According to WC, the (001) surface of zinc selenate (#13) (film 7.2 angstroms in thickness) (remark: doubtful: it includes the strain energy of another functional's geometry) has a surface formation energy of 0.5 J m-2.
According to r²SCAN+rVV10, the (11-20) surface of In2PSb (P3m1) (8.7 Å film) (remark: doubtful: it includes the strain energy of another functional's geometry) has a surface formation energy of 0.5 J m-2.
At the vdW-DF-cx level, the (100) surface of LiLaSb2 (#129) (film 4.3 angstroms in thickness) (remark: doubtful: it includes the strain energy of another functional's geometry) shows a surface formation energy of 1.0 J m-2.
According to DFT-LDA, the (0001) surface of C40 VSi2 (P6222) (10.5 Å film) (remark: doubtful: it includes the strain energy of another functional's geometry) has a surface formation energy of 2.5 J m-2.
According to GGA-PBEsol, the (101) surface of γ-TiAl (P4/mmm) (4.6 Å film) has a surface formation energy of 1.9 J m-2.
At the GGA-PBEsol level, the (100) surface of Zr4PtZn (#12) (film 21.7 angstroms in thickness) shows a surface formation energy of 2.2 J m-2.
According to GGA-PBE, the (100) surface of W3Ge2Si4 (#42) (film 6.9 angstroms in thickness) has a surface formation energy of 2.0 J m-2.
At the PBEsol+D3 level, the (100) surface of emplectite (CuBiS2) (film 15.4 angstroms in thickness) (remark: doubtful: it includes the strain energy of another functional's geometry) shows a surface formation energy of 0.7 J m-2.